Simulation summary

We ran r2SCAN+rVV10 on a cubic IrP3(100)/cubic LaN(100) stack and found that its ideal work of separation is 1.84 J m-2, its shortest distance across the interface is 1.67 Å and its interface dipole is 2.74 eV.
We ran r2SCAN+rVV10 on a face-centered cubic Pb(111)/hexagonal MoS2(0001) stack (remark: this method failed a lab check: work of separation) and found that its ideal work of separation is 0.436 J m-2.